First-principles data

1. 2D heterostructure CdPSe3/Bi2Te2Se: HSE06 with r²SCAN's spin-orbit shift computed upper sheet's gap 2.37 eV
2. tetragonal GeO2(100)/trigonal TiS2(0001): r²SCAN+rVV10 work of separation 0.295 J/m², shortest distance across 3.09 Å, interface dipole 0.242 eV
3. bilayer CaHI: r²SCAN+rVV10 (remark: this method failed a lab check: normal stiffness) normal stiffness 31.0 GPa/nm
4. rhombohedral perovskite LaCuO3(10-14)/cubic SrTiO3(110): r²SCAN+rVV10 shortest distance across 1.92 Å, interface dipole 0.0685 eV
5. tetragonal Zr2Ni(110)/monoclinic ZnSiO3(100): r²SCAN+rVV10 shortest distance across 2.31 Å, interface dipole 1.18 eV
6. P63/mmc ScAl3C3(0001) on P63mc GaN(11-20): r²SCAN+rVV10 work of separation 1.93 J/m², shortest distance across 2.09 Å, interface dipole -2.01 eV
7. Fm-3m KH(100) on R3m GeTe(11-20): r²SCAN+rVV10 with HSE06 band edges valence offset (film less substrate) -0.998 eV, conduction offset (film less substrate) 2.80 eV
8. lorándite TlAsS2(001)/cubic BaSnO3(100): r²SCAN+rVV10 work of separation 1.04 J/m², shortest distance across 1.89 Å, interface dipole -0.272 eV
9. cubic TiN(100)/cubic BaSnO3(100): r²SCAN+rVV10 (remark: this method failed a lab check: work of separation) work of separation 2.72 J/m²
10. cubic La2Hf2O7(110)/rhombohedral LiTaO3(11-20): r²SCAN+rVV10 work of separation 1.44 J/m², shortest distance across 1.91 Å, interface dipole -0.834 eV
11. bct In(110)/hexagonal close-packed Os(0001): r²SCAN+rVV10 work of separation 2.92 J/m², shortest distance across 2.74 Å, contact potential -1.41 eV
12. cubic Cs2PbCl6(111)/zircon-type CaCrO4(100): r²SCAN+rVV10 work of separation 0.371 J/m², shortest distance across 2.92 Å, interface dipole -0.905 eV
13. Fddd TiSi2(010) on P-3m1 Ba5Nb4O15(0001): r²SCAN+rVV10 shortest distance across 1.69 Å, interface dipole 2.30 eV
14. titanium gallium germanide Ti2GaGe3 (space group #21), (311) facet: DFT (r2SCAN) surface energy 1.4 J/m²
15. amorphous Al0.6Ta0.4O1.9 on 4H-SiC: r²SCAN with hybrid band edges (remark: a learned potential made the glass; this method failed a lab check: barrier for electrons) electron barrier 0.766 eV
16. barium oxide Ba3O (space group #67): DFT (r2SCAN) computed band gap 0.0 eV
17. Rh3Pd electrode on a-SiO2: r²SCAN with HSE06 band edges (remark: a learned potential made the glass; doubtful) hole barrier 4.63 eV
18. F-43m SiC(110) on Fm-3m MgO(100): r²SCAN+rVV10 with HSE06 band edges valence offset (film less substrate) 2.19 eV, conduction offset (film less substrate) -2.28 eV [observed: the interface of MgO with SiC (4H): valence band offset 3.65 eV (in size, 8 degree miscut substrate, photoemission), conduction band offset 0.92 eV (in size, 8 degree miscut substrate, photoemission)]
19. orthorhombic PtO2(110)/monoclinic TaON(11-1): r²SCAN+rVV10 work of separation 2.85 J/m², shortest distance across 1.99 Å, interface dipole 0.933 eV
20. monoclinic Ta2Se3(10-1)/monoclinic Nb2Se3(10-1): r²SCAN+rVV10 work of separation 0.676 J/m², shortest distance across 2.94 Å, contact potential -0.257 eV
21. P6/mmm LaCu2(10-11) on F-43m GaAs(110): r²SCAN+rVV10 with HSE06 band edges (remark: this method failed a lab check: a barrier's change between two metals on one substrate) electron barrier 0.728 eV, hole barrier 0.578 eV
22. P2/c InNbO4(110) on Pm-3m LaAlO3(110): r²SCAN+rVV10 work of separation 2.18 J/m², shortest distance across 1.90 Å, interface dipole -0.0197 eV
23. face-centered cubic Au(111)/rhombohedral RbErS2(0001), coincidence cell 2: r²SCAN+rVV10 (remark: this method failed a lab check: work of separation) work of separation 0.449 J/m²
24. cubic TaN(100)/cubic SrTl(100): r²SCAN+rVV10 work of separation 1.55 J/m², shortest distance across 2.62 Å, contact potential -1.03 eV